formula, symmetry, case, method, remark, result
YSc2N3, "P-3m1, #164", -, PBE, -, bulk modulus 182 GPa
NiTi2, "Fm-3m, #225", -, PBEsol, without LO-TO splitting, highest zone-center phonon 260 cm-1
PbCd2SSe2, P-3m1, +3.6% biaxial strain in the (0001) plane, AM05, -, "energy relative to the unstrained cell 16.45 meV/atom; mean in-plane stress, positive in tension 3.123 GPa"
ordered CdSe0.5Te0.5, "R3m, #160", -, MS2, doubtful: it includes the strain energy of another functional's geometry, formation energy -0.5 eV/atom
MnSe, P63/mmc, "+1% uniaxial strain along [0001], other dimensions held", r2SCAN, -, "largest spin moment on one atom 4.228 μB; energy relative to the unstrained cell 0.587 meV/atom; uniaxial stress, positive in tension 1.335 GPa"
ordered MgSn0.5Si0.5O3, "R3, #146", -, HSE06@PBE, -, calculated smallest direct gap 5.376 eV
AlAsO4, "I-4, #82", -, MACE-MPA-0 (machine-learned potential), -, elastic constant C44 14.84 GPa; Poisson's ratio (Hill average) 0.180; longitudinal speed of sound in a polycrystal 4.161 km/s; transverse speed of sound in a polycrystal 2.599 km/s; elastic Debye temperature 327.6 K
AlN, "F-43m, #216", -, PBE, doubtful: it includes the strain energy of another functional's geometry, energy relative to the wurtzite structure 22.49 meV/atom
ordered Cd0.5Hg0.5S, "R3m, #160", uniaxial strain ∥ [11-20]: -0.5%, PET-MAD-S 1.6 (machine-learned potential), -, volume 26 Å³/atom
Ge5Si7, "Pmm2, #25", -, HSE03, -, calculated smallest direct gap 0.918 eV
SmTiO2S, P4/mmm, -, PBE, -, density 5.724 g/cm³; mean distance to the nearest neighbour 2.234 Å; lattice constant a 3.962 Å; lattice constant c 4.849 Å; mean distance from the Sm site to its 12 nearest neighbours 3.021 Å
Ti4CrN3, "P6_3/mmc, #194", -, PBEsol, -, formation energy -1.4 eV/atom